Computed values

CaPbMg4S6O24 (space group P-3) was studied in PBE, where its formation energy referenced to the P63/m phases of CaMg2S3O12 and PbMg2S3O12 equals -2.844 meV per atom.